DFT results

Formula; Symmetry; System; Method; Result
GaB₅N₄P₂; No. 38; pressurized to 4.5 GPa; PBE+D3; reciprocal of the direction-averaged inverse hole effective mass 0.360 m_0
ordered Na₀.₆Li₀.₄F; No. 166; uniaxially strained by +4.5% along [0001]; WC; reciprocal of the direction-averaged inverse hole effective mass 2.737 m_0
SbNbC₂; -; atomically thin sheet, in-plane uniaxial ε = +1.2%, ⊥ shortest lattice translation; GLLB-SC; reciprocal of the direction-averaged inverse hole effective mass 0.741 m_0
Al₂GaSc₃N₆; No. 38; biaxially strained by +2.4% in the (100) plane; DFT (PBEsol); "reciprocal of the direction-averaged inverse hole effective mass 0.417 m_0; E_strain 13.47 meV/atom; mean biaxial stress (tension positive) 7.462 GPa"